Crystal; Space group; System; Method; Remark; Re 4f core-level shift with respect to Re_Mo in the +1 charge state [eV]; Initial-state contribution to the Re 4f core-level shift relative to substitutional Re on the Mo site in charge state +1 [eV]; Final-state screening term in ΔE_B(Re 4f) relative to Re_Mo(q = +1) [eV]
2H-molybdenum disulfide; P6_3/mmc; complex formed by a carbon-for-sulfur substitution and a rhenium-for-molybdenum substitution, 2H polytype, at the measured lattice, charge -1, atom: Re with 1 C at 1.97 Å and 5 S at 2.40 to 2.41 Å, part of the defect; r²SCAN ΔSCF; "such values missed their lab check, which had only other elements; the frozen core may make Re's shifts too large"; -1.07; -1.12; 0.05